formula	system	method	remark	Gibbs free energy of the reactant complex relative to the separated reactants at 25 °C [kJ/mol]	ΔG<sub>TS1</sub> relative to the sum of the isolated reactants (Si–O bond making, T = 25 °C) [kJ/mol]	Gibbs free energy of the intermediate (adduct) relative to the separated reactants at 25 °C [kJ/mol]	Gibbs energy of the Si–O cleavage/H-transfer transition state TS2 at 25 °C relative to the reactants at infinite separation [kJ/mol]	Gibbs free energy of the product complex relative to the separated reactants at 25 °C [kJ/mol]
rupture of the silicon–oxygen bond of the low-k organosilicate model compound Si(CH<sub>3</sub>)(OH)<sub>2</sub>-OSi(OH)<sub>3</sub> by the H<sub>2</sub>PO<sub>4</sub>⁻ anion in an aqueous medium	with 3 extra explicit water molecules and 1 M etchant, via an associative route	LC-ωPBE-D3(BJ)/SMD//B3LYP-D4	this method missed its lab check	-11.9	54.5	51.4	67.2	-4.0